First-principles data

C2H3AgClN (space group #11), at 4.5 GPa; HSE06+D3; unit cell dimension a: 3.579 Å; cell length b: 5.815 Å; c-axis lattice parameter: 8.896 Å; mass per unit volume: 3.333 g/cm³; mean nearest-neighbour distance: 1.382 Å; min. Ag–1NN distance: 2.030 Å
NpFe2Si2 (space group #139); PBEsol (remark: doubtful); unit cell dimension a: 3.907 Å; c-axis lattice parameter: 9.283 Å; largest Si–ligand distance in the first coordination shell: 2.421 Å; vs experimental value: a = 3.87 Å (ThCr2Si2 type)
SrB2O3F2 (space group P31m); HSE06; unit cell dimension a: 4.468 Å; c-axis lattice parameter: 4.639 Å; mass per unit volume: 4.042 g/cm³; mean nearest-neighbour distance: 1.599 Å
HfZrNi2Si4 (space group #99), at 2 GPa; r2SCAN; unit cell dimension a: 3.662 Å; c-axis lattice parameter: 8.816 Å; mass per unit volume: 7.016 g/cm³; mean nearest-neighbour distance: 2.476 Å; min. Zr–1NN distance: 2.767 Å; largest Zr–ligand distance in the first coordination shell: 2.968 Å